CoNi3Si8 [P4/mmm] was studied in LDA, where its formation energy per atom equals -0.52 eV per atom.

AuAlTe2 [R-3m] was studied in GGA-PBE, where its formation energy per atom equals -0.15 eV per atom.

Within MACE-MPA-0 (machine-learned potential), SrSnTi2Se6 [P4/mmm] is found to have a formation energy per atom of -0.92 eV per atom.

Within MACE-MPA-0 (machine-learned potential), TiWTe8 [P422] is found to have a formation energy per atom of -0.25 eV per atom.

Within GGA-PBE, MgCdPbGeO6 [R3] (remark: doubtful: it includes the strain energy of another functional's geometry) is found to have a formation energy per atom of -1.44 eV per atom.

ordered Ti0.5Hf0.5Se2 [Imma] was studied in PET-MAD-S 1.6 (machine-learned potential), where its formation energy per atom equals -1.40 eV per atom.

Within RPBE, Pb2Ge2C [Cm] (remark: doubtful: it includes the strain energy of another functional's geometry) is found to have a formation energy per atom of 0.58 eV per atom.

Within GGA-PBE, Ga4SbAs2P [P-42m] is found to have a formation energy per atom of -0.28 eV per atom.

c-BN was studied in LDA, where its formation energy per atom equals -1.60 eV per atom. Experiment gives it a formation enthalpy of -266.8 kJ/mol (cubic (c-BN), 298 K, fluorine combustion calorimetry).

Within revTPSS, ordered Hf1.5Ti1.5N2 [R32] (remark: doubtful: it includes the strain energy of another functional's geometry) is found to have a formation energy per atom of -1.49 eV per atom.

Within GGA-PBEsol, ordered GaP0.6Sb0.4 [R3m] is found to have a formation energy per atom of -0.22 eV per atom.

Within PET-MAD-S 1.6 (machine-learned potential), Zr2Pb4C3Ge3 [P3m1] (remark: doubtful: it relaxed to a cell whose proportions differ from the given one's by over 8%) is found to have a formation energy per atom of 0.59 eV per atom.

Within GGA-PBEsol, FeCo2Ni [Pmm2] is found to have a formation energy per atom of 0.02 eV per atom.

Within WC, YAlO3 [R-3] (remark: doubtful: it includes the strain energy of another functional's geometry) is found to have a formation energy per atom of -3.33 eV per atom. In the lab, YAlO3 (perovskite, Pnma) shows a formation enthalpy of -1813.4 kJ/mol (298 K).

Within SCAN, GaAlAs2 [P3m1] is found to have a formation energy per atom of -0.48 eV per atom.

Within PBE+U, CrMnFe2O6 [P21/m] is found to have a formation energy per atom of -1.76 eV per atom.

Within GGA-PBEsol, LaScTiBiO6 [Pm] is found to have a formation energy per atom of -2.85 eV per atom.

BaZrAu4Al4 [P4mm] was studied in GGA-PBE, where its formation energy per atom equals -0.53 eV per atom.

Within PET-OMAD-S (machine-learned potential), LiLaAg2 [P4/mmm] is found to have a formation energy per atom of -0.12 eV per atom.

Within SevenNet-0 (machine-learned potential), Mg2TlInI8 [Cmmm] is found to have a formation energy per atom of -0.88 eV per atom.

Within r²SCAN, InGa2AuSb4 [Pmm2] is found to have a formation energy per atom of -0.10 eV per atom.

Within TPSS, ordered Hf1.5Ti1.5C2 [P3m1] (remark: doubtful: it includes the strain energy of another functional's geometry) is found to have a formation energy per atom of -0.81 eV per atom.

Hf2ZrC2N [P-3m1] was studied in LAK (remark: doubtful: it includes the strain energy of another functional's geometry), where its formation energy per atom equals -1.36 eV per atom.

Within GGA-PBE, CaAl2HfO6 [R32] is found to have a formation energy per atom of -3.00 eV per atom.